Calculated properties

DD-PBE0 on HSE06 geometries gives Cu substituting for Zr (CuZr) in m-zirconium oxide (charge -2, spin 1/2, about C1 symmetry, nucleus: Cu with 4 O at 1.91 to 2.10 Å, part of the defect and with the most spin) (remark: not checked against measurements) a CQ(⁶³Cu) of 68.3 MHz.
HSE gives the Cu-Al pair (Cuᵢ–Al_Si) in low quartz (silicon dioxide) (charge +1, spin 1/2, about C1 symmetry, nucleus: Cu with 3 O at 1.86 to 1.99 Å, part of the defect and with the most spin) (remark: not checked against measurements) a CQ(⁶³Cu) of 76.4 MHz and an EFG asymmetry (Vxx − Vyy)/Vzz of 0.63.
DD-PBE0 on HSE06 geometries predicts that Cu on Ga's site in β-Ga2O3 (C2/m) (charge -1, spin 1/2, on the Ga site with 6 O at a mean 2.00 Å, about C1 symmetry, nucleus: Cu with 6 O at 1.95 to 2.25 Å, part of the defect and with the most spin) (remark: not checked against measurements) has a CQ(⁶³Cu) of -138 MHz.
r2SCAN on HSE06 geometries predicts that Cu substituting for Ti (CuTi) in anatase titania (I4₁/amd) (charge -1, spin 1, about D2d symmetry, nucleus: Cu with 6 O at 1.96 to 1.99 Å, part of the defect and with the most spin) (remark: not checked against measurements) has a CQ(⁶³Cu) of 7.90 MHz.
PBEsol on HSE06 geometries predicts that Cu substituting for Al (CuAl) in α-aluminium oxide (R-3c) (charge +1, spin 1/2, about C1 symmetry, nucleus: Cu with 6 O at 1.86 to 1.99 Å, part of the defect and with the most spin) (remark: not checked against measurements) has a CQ(⁶³Cu) of -52.9 MHz.
r2SCAN on HSE06 geometries predicts that Cu substituting for Si (CuSi) in 4H-carborundum (P6₃mc) (4H polytype, charge 0, spin 3/2, on the hexagonal site of Si, about C3v symmetry, nucleus: Cu with 4 C at 2.01 to 2.02 Å, part of the defect and with the most spin) (remark: not checked against measurements) has a CQ(⁶³Cu) of -2.21 MHz.
DD-PBE0 on HSE06 geometries gives Cu substituting for Hf (CuHf) in hafnium zirconate (Pc) (polar orthorhombic phase, Hf and Zr in alternate (001) planes, charge +1, spin 2, about C1 symmetry, nucleus: Cu with 6 O at 1.94 to 2.22 Å, part of the defect and with the most spin) (remark: not checked against measurements; this charge is never the stable one; a lower, rearranged state exists) a CQ(⁶³Cu) of -7.52 MHz.
HSE gives the vacancy-Cu pair (VZn–CuZn) in wurtzite zinc(II) oxide (charge 0, spin 3/2, about C1 symmetry, nucleus: Cu with 4 O at 1.82 to 1.94 Å, part of the defect and with the most spin) (remark: not checked against measurements; sensitive to the k-mesh; rough, as it's sensitive to the k-mesh) a CQ(⁶³Cu) of 68.2 MHz and an EFG asymmetry (Vxx − Vyy)/Vzz of 0.63.
r2SCAN on HSE06 geometries predicts that a substitutional Cu impurity (CuC) in carbon (Fd-3m) (charge 0, spin 3/2, about Td symmetry, nucleus: Cu with 4 C at 1.79 Å, part of the defect and with the most spin) (remark: not checked against measurements) has a CQ(⁶³Cu) of 0.00 MHz.
HSE gives Cu on Hf's site in monoclinic HfO2 (P21/c) (charge -1, spin 1, about C1 symmetry, nucleus: Cu with 6 O at 1.92 to 2.31 Å, part of the defect and with the most spin) (remark: not checked against measurements; the ground state is unsure) a CQ(⁶³Cu) of -12.3 MHz and an EFG asymmetry (Vxx − Vyy)/Vzz of 0.48.
HSE gives Cu on Ga's site in wurtzite GaN (P63mc) (charge +1, spin 3/2, about C3v symmetry, nucleus: Cu with 4 N at 1.96 Å, part of the defect and with the most spin) (remark: not checked against measurements) a CQ(⁶³Cu) of -4.68 MHz and an EFG asymmetry (Vxx − Vyy)/Vzz of 0.00.